Computed values

AlB2P2As [I-4m2, tetragonal]
functional: PET-OMAD-S (machine-learned potential)
Hill-averaged shear modulus G_H: 72.51 GPa
modulus of elasticity (Hill average): 181.2 GPa
elastic constant C11: 222.7 GPa
elastic constant C12: 44.49 GPa
elastic constant C13: 81.83 GPa
elastic constant C33: 230.7 GPa

ZnLi2Ge [F-43m, cubic]
functional: PET-OMat-S (machine-learned potential)
Hill-averaged shear modulus G_H: 33.89 GPa
modulus of elasticity (Hill average): 83.01 GPa
elastic constant C11: 73.30 GPa
elastic constant C12: 38.74 GPa
elastic constant C44: 53.07 GPa
Hill-averaged Poisson ratio: 0.225

NbTa3C2 [P3m1, trigonal]
functional: DFT-PBEsol
Hill-averaged shear modulus G_H: 134.7 GPa
modulus of elasticity (Hill average): 345.0 GPa
elastic constant C11: 477.1 GPa
elastic constant C12: 163.7 GPa
elastic constant C13: 144.5 GPa
elastic constant C33: 502.2 GPa

cubic distrontium silicide [Fm-3m, cubic]
functional: DFT-PBEsol
Hill-averaged shear modulus G_H: 18.22 GPa
modulus of elasticity (Hill average): 45.67 GPa
elastic constant C11: 66.97 GPa
elastic constant C12: 12.87 GPa
elastic constant C44: 13.91 GPa